With r2SCAN+rVV10, we obtain for a ferroelectric Pca2_1 Hf0.5Zr0.5O2(001) film sandwiched between Mo(110) electrodes under short-circuit conditions (8 cation planes thick, ordered alloy, bcc Mo strained to fit the film, abrupt single-domain model, polarization counted from cubic fluorite, with 1/2 O removed and 1/2 N added for each outermost cation at its top interface, polarized toward the top interface, at the interface that the polarization points toward) (remark: not checked against measurements) a height of the film's outermost O atom relative to its last cation plane of 0.72 Å. With r2SCAN+rVV10, we obtain for a ferroelectric Pca2_1 Hf0.5Zr0.5O2(111) film sandwiched between Ru(0001) electrodes under short-circuit conditions (6 cation planes thick, ordered alloy, hcp Ru strained to fit the film, abrupt single-domain model, polarization counted from cubic fluorite, with 1/2 F added for each outermost cation at its top interface, polarized toward the top interface, at the interface that the polarization points toward) (remark: not checked against measurements; the film reconstructed here) a height of the film's outermost O atom relative to its last cation plane of 1.00 Å.